Simulation summary

According to harmonic transition-state theory on RPBE//rev-vdW-DF2, COOH* dissociation to COH* + O* at the (0001) surface of ruthenium has a log10 of the forward rate coefficient in s⁻¹ at 200 °C of -0.3, a log10 of the forward rate coefficient in s⁻¹ at 300 °C of 2.0, a log10 of the forward rate coefficient in s⁻¹ at 400 °C of 3.6 and a log10 of the reverse rate constant in s⁻¹ at 300 °C, per site at unit coverages of -3.7.